{"compound": "low-density a-InGaZnO₄ model with ρ = 5.24 g·cm⁻³", "system": "Ga atom (bonded to 4 O at 1.82 to 1.90 Å), pristine structure from quench run 6", "method": "HSE06 on r2SCAN geometries", "remark": "such values missed their lab check; a learned potential made the glass", "quadrupole coupling C_Q of ⁷¹Ga [MHz]": -19.7}